First-principles data

crystal  space group  case  method  magnetic moment per atom [μB per atom]
rutile VO2  P42/mnm  spins parallel  WC  0.33